Task: estimate the rev-vdW-DF2 result for a 2-atom Mo cluster on bare monoclinic WO3(001) (lowest form found, unreacted with the surface) (remark: the same calculation in r2SCAN+rVV10 missed its lab check; may include a change of the surface itself).
Answer: E_form per atom (vs. bulk metal) 1.78 eV and per-atom atomisation energy of the adsorbed cluster into gas-phase atoms, leaving the clean slab 4.98 eV